When orthorhombic ordered NbPSe0.5S0.5 in #44 is calculated with DFT-PBEsol, the atomic volume is 16.5 Å³ per atom.

We ran DFT (LDA) on monoclinic W2MoSiGe5 in #5 and found that its average distance between Si and its 10 nearest neighbours is 2.668 Å and its average distance between Ge and its 10 nearest neighbours is 2.683 Å.

We ran DFT-PBE on the Ga_Si defect in rhombohedral ZnSiO3 in #155 (1 in 8) (remark: doubtful) and found that its total spin moment m_s of the cell is 0.218 μB and its max. atomic spin moment m_s is 0.019 μB.

We ran WC on the (001) surface of rock-salt ZrC in Fm-3m (11.8 Å film) and found that its density of states within about 0.2 eV of the Fermi energy is 0.174 states/eV per atom.